First-principles data

r2SCAN gives MgCN2 in P63/mmc (-1.2% uniaxial strain along [1-100]) a calculated band gap of 4.06 eV.
PET-OMat-S (machine-learned potential) gives TaIrAl in Imma, orthorhombic a formation energy of -0.59 eV per atom.
PBEsol gives NbMo$_2$ in Cmmm, orthorhombic (using the WMo$_2$ cell parameters) a density of states within about 0.2 eV of the Fermi level of 0.514 states/eV per atom, a Drude plasma energy (mean over directions) of 8.183 eV and a resistivity times mean free path, ρλ (mean over directions) of 6.754 10⁻¹⁶ Ω m².
r2SCAN gives SrMg$_2$PtGe in I4mm, tetragonal a formation energy of -0.71 eV per atom.
r2SCAN gives Mo$_2$RhCu in P4/mmm, tetragonal (using the Mo$_2$RhPt cell parameters) a density of states within about 0.2 eV of the Fermi level of 1.034 states/eV per atom and a mean Fermi velocity of 3.552 10⁵ m/s.
SCAN+rVV10 predicts that AgInGe$_2$O$_6$ in R3, rhombohedral has a density of states within about 0.2 eV of the Fermi level of 0.215 states/eV per atom.
PBEsol gives Zr$_6$Cr$_3$NiIr$_2$ in Cmmm, orthorhombic a bulk modulus of 165 GPa.
r2SCAN gives MgPb$_2$Sn$_2$S$_5$ in R3m, rhombohedral a formation energy of -0.73 eV per atom.
PBEsol gives Sr$_3$Al$_2$P$_4$ in C2/c, monoclinic a formation energy of -1.02 eV per atom.
PBEsol predicts that Cr$_5$NiPt$_2$N$_2$ in I4/mmm, tetragonal (remark: doubtful) has a Poisson's ratio (Hill average) of 0.263, a longitudinal speed of sound in a polycrystal of 6.162 km/s, a transverse speed of sound in a polycrystal of 3.493 km/s and an elastic Debye temperature of 519.4 K.
vdW-DF-cx predicts that ZnAlBO$_4$ in I-4, tetragonal ((001) plane strained biaxially by +0.8%) has a volume of 10.3 Å³ per atom.
PBEsol predicts that CaWSeO$_3$ in P1, triclinic has an elastic Debye temperature of 248.8 K.